Relaxed structures from a DFT study of interstitial He at the C core of the Frank partial of vacancy type in SiC (P63mc)

They can include metastable forms and reference structures, such as a clean host or a free molecule. Learned potentials proposed many of the starting structures, and made any amorphous part.

The defect in the dipole's cell (C360HeSi360, charge -2), relaxed in r2SCAN:
721
Lattice="15.9459 -19.0004 0.0069 16.0182 19.0004 0.1043 0 0 12.3107" pbc="T T T"
C 14.196 -6.486 0.044
Si 24.798 -8.032 0.066
C 19.48 -6.545 0.061
Si 15.982 -5.926 0.058
Si 21.236 -5.858 0.066
C 16.03 -4.058 0.086
C 21.251 -3.999 0.079
C 10.708 -3.708 0.059
Si 17.796 -3.433 0.087
Si 12.549 -3.335 0.089
C 17.869 -1.563 0.109
Si 16.134 -0.932 0.127
Si 21.351 -0.898 0.099
C 16.115 0.932 0.145
C 21.24 0.92 0.136
Si 19.528 1.544 0.128
C 8.992 2.87 0.109
C 14.293 3.412 0.14
C 19.49 3.42 0.112
Si 10.738 3.751 0.142
Si 21.259 3.967 0.103
Si 16.036 4.056 0.124
C 10.691 5.609 0.108
Si 7.116 5.756 0.06
C 21.279 5.841 0.091
C 16.011 5.932 0.105
Si 12.461 6.379 0.107
Si 17.776 6.567 0.097
C 7.127 7.66 0.062
C 12.469 8.257 0.091
C 17.769 8.462 0.083
Si 10.661 8.689 0.083
Si 15.994 9.078 0.085
C 10.663 10.568 0.068
C 12.688 -1.509 0.165
Si 10.978 -0.868 0.22
Si 14.388 1.552 0.175
C 11.037 0.92 0.279
Si 9.217 1.026 0.393
Si 6.339 0.197 1.209
C 7.999 -3.332 1.402
Si 4.449 -2.315 1.427
C 4.481 -0.367 1.354
Si 0.783 0.323 1.45
C 16.782 -16.753 1.487
C 18.618 -14.199 1.525
C 13.238 -14.033 1.518
Si 15.031 -13.487 1.524
Si 20.404 -13.512 1.547
C 15.045 -11.566 1.547
C 9.733 -11.098 1.527
Si 13.287 -10.821 1.542
C 7.945 -8.39 1.506
Si 11.514 -8.148 1.541
C 6.164 -5.68 1.481
Si 7.971 -5.234 1.462
C 2.623 -2.907 1.458
C 6.325 2.318 1.455
Si 2.658 2.877 1.477
C 20.401 -11.583 1.573
Si 18.607 -10.992 1.562
C 18.598 -9.094 1.578
C 13.267 -8.927 1.556
C 23.925 -8.743 1.602
Si 16.83 -8.453 1.574
Si 22.118 -8.299 1.593
C 16.843 -6.565 1.594
C 22.117 -6.435 1.603
C 11.519 -6.264 1.555
Si 18.611 -5.932 1.602
Si 13.339 -5.831 1.585
Si 23.865 -5.701 1.605
C 18.645 -4.063 1.622
C 13.397 -3.982 1.623
C 23.842 -3.887 1.608
Si 15.184 -3.415 1.63
Si 20.398 -3.397 1.621
Si 9.816 -3.016 1.602
Si 25.486 -2.951 1.607
C 29.11 -2.932 1.597
C 20.486 -1.544 1.637
Si 24.218 -1.066 1.601
Si 18.732 -0.932 1.648
C 30.898 -0.306 1.579
C 25.291 0.467 1.568
Si 27.186 0.528 1.587
C 27.375 2.525 1.605
Si 29.185 3.026 1.605
Si 8.053 3.34 1.617
C 22.098 3.35 1.642
Si 23.885 3.783 1.612
C 8.033 5.236 1.613
C 23.937 5.643 1.616
C 13.374 5.845 1.649
C 18.642 5.93 1.637
Si 25.756 5.997 1.622
Si 9.783 6.109 1.64
Si 15.13 6.538 1.642
Si 20.423 6.495 1.629
C 9.799 7.989 1.624
Si 7.983 8.381 1.604
C 15.124 8.425 1.627
C 20.419 8.385 1.618
Si 23.995 8.715 1.618
Si 13.331 8.947 1.626
Si 18.658 9.071 1.619
C 13.318 10.845 1.611
C 18.641 10.972 1.607
Si 11.509 11.309 1.607
Si 22.202 11.408 1.605
Si 16.858 11.631 1.607
C 11.494 13.221 1.6
C 16.839 13.553 1.594
Si 13.214 14.095 1.598
Si 18.635 14.169 1.585
Si 14.968 16.757 1.581
C 15.275 -1.552 1.666
Si 13.552 -0.914 1.699
C 13.567 0.928 1.726
C 18.674 0.929 1.667
Si 22.194 1.481 1.683
Si 16.952 1.562 1.679
C 11.683 3.326 1.692
C 16.893 3.44 1.664
Si 13.415 3.993 1.676
Si 18.647 4.049 1.651
C 9.95 -1.184 1.79
Si 11.835 1.511 1.785
C 8.765 -0.09 2.056
C 7.271 -0.613 2.592
Si 7.175 -2.531 2.893
Si 3.555 0.301 2.93
C 14.045 -16.69 3.035
Si 15.869 -16.099 3.033
Si 8.847 -7.855 3.045
C 8.832 -5.953 3.021
Si 5.308 -4.957 3.013
C 5.338 -3.014 2.975
C 1.715 -0.327 2.975
He 7.458 1.475 2.953
C 3.578 2.236 3.008
Si 5.386 2.92 3.028
C 15.916 -14.171 3.059
Si 17.712 -13.555 3.068
Si 12.383 -13.297 3.061
C 17.719 -11.634 3.095
C 12.388 -11.379 3.077
Si 15.943 -10.967 3.09
Si 21.264 -10.879 3.12
Si 10.637 -10.572 3.069
C 15.936 -9.071 3.107
C 21.252 -8.994 3.127
C 10.601 -8.677 3.075
Si 14.178 -8.364 3.1
Si 19.473 -8.43 3.122
Si 24.798 -8.032 3.144
C 14.196 -6.486 3.122
C 19.48 -6.545 3.139
C 24.799 -6.165 3.144
Si 15.982 -5.926 3.136
Si 21.236 -5.858 3.144
Si 10.661 -5.574 3.094
Si 26.518 -5.25 3.146
C 10.709 -3.708 3.138
Si 22.991 -3.304 3.148
C 26.489 -3.326 3.144
Si 28.156 -2.321 3.136
C 23.15 -1.419 3.147
C 28.079 -0.27 3.126
Si 29.957 0.354 3.123
Si 24.453 1.262 3.097
C 24.712 3.101 3.145
Si 26.542 3.319 3.147
C 5.38 4.881 3.08
Si 7.117 5.754 3.142
C 7.127 7.659 3.141
C 10.663 10.568 3.147
C 21.303 10.841 3.145
C 15.974 10.981 3.149
Si 14.174 11.556 3.148
Si 19.538 11.58 3.143
C 14.146 13.495 3.138
C 19.525 13.5 3.127
Si 15.925 14.187 3.132
C 15.901 16.115 3.119
Si 17.721 16.747 3.101
C 16.029 -4.058 3.164
C 21.251 -3.999 3.156
Si 17.796 -3.433 3.164
Si 12.551 -3.338 3.167
C 17.869 -1.564 3.187
C 12.695 -1.514 3.242
Si 16.134 -0.932 3.205
Si 21.351 -0.898 3.177
C 16.115 0.931 3.224
C 21.24 0.92 3.213
Si 19.528 1.544 3.206
C 9.033 2.891 3.194
C 14.293 3.413 3.219
C 19.489 3.42 3.19
Si 10.748 3.765 3.223
Si 21.259 3.967 3.18
Si 16.036 4.056 3.202
C 26.608 5.252 3.159
C 10.697 5.619 3.186
C 21.279 5.841 3.169
C 16.011 5.932 3.183
Si 23.079 6.317 3.157
Si 12.464 6.383 3.186
Si 17.776 6.567 3.175
C 23.078 8.199 3.156
C 12.47 8.26 3.169
C 17.769 8.462 3.161
Si 10.662 8.69 3.162
Si 21.323 8.946 3.156
Si 15.994 9.078 3.163
Si 10.987 -0.878 3.296
Si 14.388 1.552 3.254
C 11.072 0.909 3.352
Si 9.275 1.037 3.466
Si 6.302 0.186 4.331
C 4.465 -0.375 4.442
Si 7.969 -5.23 4.543
C 7.996 -3.324 4.483
C 2.621 -2.91 4.536
Si 4.445 -2.322 4.506
Si 0.782 0.322 4.528
C 16.782 -16.753 4.565
C 18.618 -14.199 4.603
C 13.238 -14.033 4.596
Si 15.031 -13.487 4.602
Si 20.404 -13.512 4.628
C 15.045 -11.567 4.624
C 9.733 -11.098 4.605
Si 18.607 -10.992 4.64
Si 13.287 -10.821 4.62
C 13.267 -8.927 4.633
C 7.945 -8.39 4.584
Si 11.514 -8.147 4.619
C 11.519 -6.264 4.633
C 6.163 -5.679 4.559
C 25.291 0.467 4.646
C 6.321 2.296 4.575
Si 2.657 2.877 4.558
C 20.401 -11.584 4.651
C 18.598 -9.094 4.655
C 23.925 -8.744 4.68
Si 16.83 -8.453 4.652
Si 22.118 -8.3 4.671
C 16.843 -6.565 4.672
C 22.117 -6.435 4.681
Si 18.611 -5.932 4.68
Si 13.339 -5.831 4.663
Si 23.865 -5.701 4.683
C 18.645 -4.063 4.699
C 13.397 -3.982 4.703
C 23.842 -3.887 4.686
Si 15.184 -3.415 4.708
Si 20.398 -3.397 4.698
Si 9.814 -3.011 4.679
Si 25.486 -2.951 4.684
C 29.11 -2.933 4.675
C 15.276 -1.553 4.745
C 20.486 -1.544 4.715
Si 24.218 -1.066 4.679
Si 18.732 -0.931 4.726
C 30.898 -0.306 4.657
Si 27.186 0.528 4.664
C 18.674 0.929 4.745
C 27.375 2.525 4.682
Si 29.185 3.026 4.683
Si 8.047 3.314 4.707
C 16.893 3.44 4.742
C 22.098 3.35 4.719
Si 23.885 3.783 4.69
Si 18.647 4.049 4.729
C 8.029 5.224 4.692
C 23.937 5.643 4.693
C 13.374 5.845 4.728
C 18.642 5.93 4.715
Si 25.756 5.997 4.7
Si 9.78 6.105 4.717
Si 15.13 6.538 4.72
Si 20.423 6.495 4.707
C 9.798 7.987 4.703
Si 7.982 8.381 4.682
C 15.124 8.425 4.705
C 20.419 8.385 4.696
Si 23.995 8.715 4.696
Si 13.331 8.947 4.705
Si 18.658 9.071 4.697
C 13.318 10.845 4.69
C 18.641 10.972 4.685
Si 11.509 11.309 4.685
Si 22.202 11.408 4.683
Si 16.857 11.631 4.685
C 11.494 13.221 4.678
C 16.838 13.552 4.672
Si 13.214 14.095 4.676
Si 18.634 14.167 4.663
Si 14.968 16.757 4.659
Si 13.552 -0.914 4.778
C 13.568 0.928 4.808
Si 22.194 1.481 4.76
Si 16.952 1.562 4.758
C 11.685 3.325 4.772
Si 13.416 3.993 4.757
C 9.947 -1.177 4.864
Si 11.836 1.51 4.869
C 8.762 -0.062 5.111
C 7.278 -0.568 5.693
Si 7.179 -2.518 5.98
Si 3.55 0.303 6.015
C 14.045 -16.69 6.113
Si 15.869 -16.098 6.111
C 15.916 -14.17 6.136
Si 17.711 -13.554 6.146
Si 12.383 -13.297 6.138
Si 10.637 -10.572 6.146
Si 8.847 -7.854 6.123
C 8.832 -5.952 6.099
Si 5.311 -4.954 6.091
C 5.343 -3.008 6.053
C 1.713 -0.327 6.056
C 3.579 2.237 6.089
Si 5.393 2.917 6.11
C 17.719 -11.634 6.172
C 12.388 -11.379 6.155
Si 15.943 -10.967 6.168
Si 21.264 -10.88 6.199
C 15.936 -9.071 6.185
C 21.252 -8.994 6.205
C 10.601 -8.676 6.152
Si 14.178 -8.364 6.178
Si 19.473 -8.43 6.2
Si 24.798 -8.032 6.221
C 14.196 -6.486 6.2
C 19.48 -6.545 6.217
C 24.8 -6.165 6.222
Si 15.982 -5.926 6.214
Si 21.237 -5.858 6.221
Si 10.66 -5.572 6.171
Si 26.518 -5.25 6.223
C 16.03 -4.058 6.242
C 21.251 -3.999 6.234
C 10.707 -3.706 6.214
Si 17.796 -3.433 6.242
Si 12.548 -3.334 6.245
Si 22.991 -3.304 6.225
C 26.489 -3.326 6.222
Si 28.156 -2.321 6.214
C 23.15 -1.419 6.224
C 28.079 -0.27 6.204
Si 29.957 0.354 6.201
Si 24.453 1.262 6.175
C 24.712 3.101 6.222
Si 26.542 3.319 6.225
C 5.38 4.879 6.16
C 26.608 5.252 6.237
Si 7.116 5.751 6.219
C 21.279 5.841 6.246
Si 23.079 6.317 6.235
C 7.127 7.658 6.218
C 23.078 8.199 6.234
C 12.469 8.257 6.246
C 17.769 8.462 6.239
Si 10.661 8.688 6.24
Si 21.323 8.946 6.233
Si 15.994 9.078 6.241
C 10.663 10.568 6.224
C 21.304 10.842 6.223
C 15.974 10.981 6.227
Si 14.174 11.556 6.226
Si 19.538 11.581 6.221
C 14.146 13.495 6.216
C 19.527 13.503 6.205
Si 15.925 14.188 6.21
C 15.902 16.115 6.197
Si 17.721 16.748 6.18
C 17.869 -1.564 6.265
C 12.688 -1.509 6.319
Si 16.134 -0.932 6.283
Si 21.351 -0.898 6.255
C 16.115 0.932 6.303
C 21.24 0.92 6.291
Si 19.528 1.544 6.284
Si 14.388 1.552 6.334
C 8.99 2.868 6.272
C 14.294 3.412 6.298
C 19.49 3.42 6.268
Si 10.736 3.749 6.299
Si 21.259 3.967 6.258
Si 16.036 4.056 6.281
C 10.689 5.608 6.263
C 16.011 5.931 6.261
Si 12.46 6.379 6.263
Si 17.776 6.567 6.253
Si 10.978 -0.868 6.373
C 11.04 0.921 6.43
Si 9.22 1.026 6.543
Si 6.349 0.233 7.383
C 4.488 -0.358 7.512
C 16.781 -16.752 7.643
C 6.164 -5.678 7.636
Si 7.969 -5.229 7.62
C 7.997 -3.321 7.563
C 2.626 -2.903 7.614
Si 4.453 -2.308 7.582
Si 0.781 0.323 7.607
C 6.345 2.289 7.635
Si 2.658 2.878 7.635
C 18.618 -14.198 7.681
C 13.238 -14.033 7.674
Si 15.031 -13.487 7.68
Si 20.404 -13.512 7.705
C 15.045 -11.566 7.702
C 20.401 -11.584 7.729
C 9.733 -11.098 7.683
Si 18.607 -10.992 7.717
Si 13.287 -10.82 7.697
C 18.598 -9.094 7.733
C 13.267 -8.927 7.711
Si 16.83 -8.453 7.729
C 7.945 -8.389 7.662
Si 22.119 -8.3 7.749
Si 11.514 -8.147 7.696
C 16.844 -6.565 7.75
C 11.519 -6.263 7.71
Si 13.339 -5.83 7.74
C 30.898 -0.306 7.735
C 25.291 0.467 7.724
Si 27.186 0.528 7.742
C 16.84 13.554 7.75
Si 18.637 14.171 7.741
Si 14.968 16.757 7.737
C 23.925 -8.744 7.758
C 22.117 -6.435 7.759
Si 18.611 -5.932 7.758
Si 23.865 -5.701 7.76
C 18.645 -4.063 7.777
C 13.396 -3.981 7.779
C 23.842 -3.887 7.764
Si 15.183 -3.415 7.785
Si 20.398 -3.397 7.776
Si 9.816 -3.011 7.757
Si 25.486 -2.951 7.762
C 29.11 -2.932 7.753
C 15.273 -1.552 7.822
C 20.486 -1.544 7.793
Si 24.218 -1.066 7.756
Si 18.732 -0.931 7.804
C 18.674 0.929 7.823
Si 22.194 1.481 7.838
Si 16.952 1.562 7.836
C 27.375 2.525 7.76
Si 29.185 3.026 7.76
Si 8.036 3.311 7.783
C 11.678 3.324 7.848
C 16.893 3.44 7.82
C 22.098 3.35 7.797
Si 23.885 3.783 7.767
Si 13.412 3.992 7.833
Si 18.647 4.049 7.807
C 8.028 5.221 7.769
C 23.937 5.643 7.771
C 13.372 5.844 7.805
C 18.642 5.93 7.792
Si 25.756 5.997 7.777
Si 9.778 6.101 7.794
Si 15.129 6.537 7.798
Si 20.423 6.495 7.784
C 9.798 7.984 7.78
Si 7.983 8.38 7.76
C 15.123 8.424 7.782
C 20.419 8.385 7.774
Si 23.995 8.715 7.773
Si 13.33 8.946 7.782
Si 18.659 9.071 7.775
C 13.318 10.844 7.767
C 18.642 10.973 7.763
Si 11.509 11.308 7.762
Si 22.202 11.409 7.76
Si 16.858 11.632 7.763
C 11.494 13.221 7.756
Si 13.214 14.095 7.753
C 9.947 -1.178 7.943
Si 13.549 -0.913 7.855
C 13.56 0.929 7.884
Si 11.825 1.509 7.944
C 8.76 -0.068 8.193
C 7.279 -0.561 8.763
C 5.344 -3.005 9.13
Si 7.178 -2.513 9.056
C 1.718 -0.325 9.131
Si 3.56 0.306 9.086
C 14.044 -16.69 9.19
Si 15.868 -16.098 9.188
C 15.915 -14.17 9.214
Si 17.711 -13.554 9.223
Si 12.383 -13.297 9.216
C 17.718 -11.634 9.25
C 12.388 -11.379 9.233
Si 15.942 -10.967 9.245
Si 10.637 -10.572 9.224
C 10.601 -8.676 9.23
Si 8.847 -7.854 9.2
C 8.832 -5.952 9.176
Si 10.66 -5.572 9.248
Si 5.312 -4.951 9.168
C 3.584 2.238 9.163
Si 5.401 2.911 9.183
C 5.382 4.875 9.235
Si 21.264 -10.879 9.275
C 15.936 -9.071 9.262
C 21.252 -8.993 9.282
Si 14.178 -8.363 9.256
Si 19.473 -8.43 9.277
Si 24.799 -8.032 9.299
C 14.195 -6.485 9.277
C 19.48 -6.545 9.294
C 24.8 -6.165 9.299
Si 15.982 -5.926 9.291
Si 21.237 -5.858 9.299
Si 26.518 -5.25 9.301
C 16.029 -4.057 9.319
C 21.251 -3.999 9.312
C 10.707 -3.706 9.293
Si 17.796 -3.433 9.32
Si 12.548 -3.334 9.322
Si 22.991 -3.304 9.303
C 26.489 -3.326 9.3
Si 28.156 -2.321 9.292
C 17.868 -1.563 9.342
C 23.15 -1.419 9.302
Si 21.351 -0.898 9.332
C 28.079 -0.27 9.282
Si 29.957 0.354 9.279
Si 24.453 1.262 9.252
C 8.986 2.867 9.346
C 24.712 3.101 9.3
Si 26.542 3.319 9.303
C 19.49 3.42 9.346
Si 21.259 3.967 9.336
C 26.608 5.252 9.315
C 10.688 5.607 9.341
Si 7.117 5.751 9.296
C 21.279 5.841 9.324
C 16.011 5.931 9.338
Si 23.079 6.317 9.312
Si 12.459 6.378 9.341
Si 17.776 6.567 9.33
C 7.127 7.657 9.296
C 23.078 8.199 9.311
C 12.468 8.256 9.324
C 17.769 8.462 9.316
Si 10.661 8.688 9.317
Si 21.324 8.947 9.311
Si 15.994 9.078 9.318
C 10.663 10.567 9.302
C 21.304 10.842 9.301
C 15.974 10.982 9.305
Si 14.174 11.556 9.303
Si 19.539 11.582 9.299
C 14.146 13.496 9.293
C 19.528 13.504 9.282
Si 15.926 14.189 9.287
C 15.903 16.117 9.275
Si 17.724 16.75 9.257
C 12.687 -1.509 9.398
Si 16.132 -0.932 9.36
C 16.112 0.932 9.379
C 21.24 0.92 9.369
Si 19.528 1.544 9.361
Si 14.384 1.551 9.41
C 14.292 3.412 9.374
Si 10.733 3.749 9.376
Si 16.035 4.056 9.358
Si 10.978 -0.868 9.452
C 11.038 0.921 9.51
Si 9.219 1.025 9.622
Si 6.35 0.23 10.455
C 7.997 -3.322 10.638
C 4.49 -0.358 10.588
C 16.782 -16.752 10.719
C 7.945 -8.39 10.739
C 6.164 -5.678 10.714
Si 7.97 -5.229 10.697
C 2.627 -2.903 10.691
Si 4.454 -2.308 10.66
Si 0.783 0.323 10.683
C 6.346 2.289 10.71
Si 2.658 2.879 10.71
C 18.618 -14.198 10.758
C 13.238 -14.033 10.751
Si 15.031 -13.487 10.757
Si 20.403 -13.511 10.779
C 15.045 -11.566 10.78
C 20.401 -11.583 10.805
C 9.733 -11.098 10.76
Si 18.607 -10.992 10.794
Si 13.287 -10.821 10.775
C 18.598 -9.093 10.811
C 13.267 -8.927 10.788
C 23.925 -8.744 10.835
Si 16.83 -8.453 10.807
Si 22.119 -8.299 10.826
Si 11.514 -8.147 10.774
C 16.843 -6.565 10.827
C 22.117 -6.435 10.837
C 11.52 -6.264 10.787
Si 18.611 -5.932 10.835
Si 13.339 -5.83 10.818
Si 23.865 -5.701 10.838
C 23.842 -3.887 10.841
Si 9.816 -3.012 10.835
Si 25.486 -2.951 10.84
C 29.11 -2.932 10.83
Si 24.218 -1.066 10.834
C 30.899 -0.305 10.812
C 25.291 0.467 10.801
Si 27.186 0.528 10.82
C 27.375 2.525 10.838
Si 29.185 3.026 10.838
Si 23.885 3.783 10.845
C 8.029 5.222 10.847
C 23.937 5.643 10.849
Si 7.983 8.381 10.837
C 13.318 10.845 10.844
C 18.642 10.973 10.84
Si 11.509 11.309 10.84
Si 22.202 11.409 10.838
Si 16.858 11.632 10.84
C 11.494 13.221 10.833
C 16.841 13.555 10.827
Si 13.214 14.095 10.831
Si 18.637 14.171 10.818
Si 14.968 16.757 10.814
C 18.645 -4.063 10.854
C 13.397 -3.981 10.857
Si 15.183 -3.415 10.863
Si 20.398 -3.397 10.854
C 15.273 -1.552 10.9
C 20.486 -1.544 10.87
Si 13.549 -0.913 10.933
Si 18.732 -0.931 10.881
C 18.674 0.929 10.9
Si 22.194 1.481 10.916
Si 16.952 1.562 10.912
Si 8.036 3.311 10.859
C 11.679 3.324 10.924
C 16.893 3.44 10.896
C 22.098 3.35 10.875
Si 13.412 3.992 10.91
Si 18.647 4.049 10.884
C 13.372 5.844 10.882
C 18.642 5.93 10.87
Si 25.756 5.997 10.855
Si 9.778 6.102 10.872
Si 15.129 6.537 10.875
Si 20.423 6.495 10.862
C 9.798 7.985 10.858
C 15.123 8.424 10.86
C 20.419 8.385 10.851
Si 23.995 8.715 10.851
Si 13.33 8.946 10.859
Si 18.659 9.071 10.852
C 9.947 -1.178 11.023
C 13.56 0.929 10.961
Si 11.824 1.508 11.023
C 8.759 -0.07 11.274
C 7.279 -0.57 11.834
Si 7.179 -2.52 12.132
Si 5.311 -4.953 12.246
C 5.344 -3.007 12.208
C 1.717 -0.325 12.208
Si 3.558 0.305 12.161
C 3.58 2.238 12.238
C 14.045 -16.69 12.268
Si 15.869 -16.098 12.265
C 15.916 -14.17 12.291
Si 17.711 -13.554 12.301
Si 12.383 -13.297 12.294
C 17.719 -11.634 12.327
C 12.388 -11.379 12.31
Si 15.943 -10.967 12.323
Si 10.638 -10.572 12.301
C 15.936 -9.071 12.34
C 10.602 -8.677 12.307
Si 14.178 -8.364 12.333
Si 8.847 -7.855 12.277
C 8.833 -5.955 12.253
Si 10.661 -5.573 12.326
Si 24.453 1.262 12.33
Si 5.392 2.92 12.251
C 5.38 4.882 12.309
Si 17.723 16.749 12.334
Si 21.264 -10.879 12.353
C 21.252 -8.993 12.36
Si 19.473 -8.429 12.355
C 24.8 -6.165 12.377
Si 26.518 -5.25 12.378
Si 22.991 -3.304 12.381
C 26.489 -3.326 12.377
Si 28.157 -2.321 12.369
C 23.15 -1.419 12.38
C 28.079 -0.27 12.359
Si 29.958 0.354 12.356
C 24.712 3.101 12.378
Si 26.542 3.319 12.38
C 26.608 5.252 12.392
Si 23.079 6.317 12.39
C 23.078 8.199 12.389
Si 21.323 8.946 12.388
C 21.304 10.842 12.378
C 15.974 10.981 12.382
Si 14.174 11.557 12.381
Si 19.539 11.581 12.376
C 14.146 13.496 12.371
C 19.527 13.503 12.36
Si 15.926 14.188 12.365
C 15.903 16.116 12.352
